Calculations on rhombohedral Hf2 P1 Se2 (space group R3̄m) with optB88-vdW yield a volume of 22.4 Å³/atom.

With DFT-LDA, we obtain for TiSi2O6 (space group P-31m) a lowest optical phonon at the zone centre (negative if imaginary) of 302.7 cm⁻¹, a mean electronic relative permittivity of 5.321, a long-wavelength refractive index (mean over directions) of 2.307 and a birefringence (extraordinary less ordinary index) of 0.209.

Calculations on monoclinic Br2 Cd1 I2 Pb1 (space group C2/m) with r²SCAN+rVV10 (remark: doubtful: it includes the strain energy of another functional's geometry) yield an energy of formation of -1.10 eV/atom.

Calculations on Sn2SbAs5 (space group Fmm2) with DFT (r2SCAN) yield an energy of formation of 0.01 eV/atom.

With DFT (PBEsol), we obtain for trigonal Ge1 Mg1 O6 Sc2 (space group P3̄m1) a volume of 11.8 Å³/atom.

Calculations on NbW4Mo (space group C2/m) (+3% uniaxial strain along [010]) with MACE-MPA-0 (machine-learned potential) yield a lowest optical phonon at the zone centre (negative if imaginary) of 143.1 cm⁻¹.

With DFT (r2SCAN), we obtain for chalcostibite CuSbS₂ (ε_biax = -2.4% in the (001) plane) an energy relative to the unstrained cell of 8.393 meV/atom and a mean in-plane stress, positive in tension of -2.744 GPa.

With PET-MAD-S 1.6 (machine-learned potential), we obtain for BC8 Si (-2.4% biaxial (001) strain at constant perpendicular cell length) an energy relative to the unstrained cell of 14.71 meV/atom and a mean in-plane stress, positive in tension of -5.629 GPa.

With hybrid DFT (HSE06), we obtain for tetragonal Ge1 Ni2 Pd1 Pt1 Si1 (space group P4mm) (uniaxial [110] strain of -2.4%, laterally clamped) a density of states within about 0.2 eV of the Fermi level of 0.113 states/eV per atom, an energy relative to the unstrained cell of 8.235 meV/atom and a uniaxial stress, positive in tension of -8.880 GPa.

Calculations on trigonal C4 Si1 Ta1 Ti2 (space group P3m1) with DFT (PBEsol) yield a bulk modulus of 191 GPa.

With HSE06+D3(BJ), we obtain for cubic Al1 Se1 (space group Fm3̄m) an energy of formation of -0.49 eV/atom.

Calculations on orthorhombic Be1 S2 Zn1 (space group Pmn2₁) with TPSSh yield a computed smallest direct gap of 3.678 eV.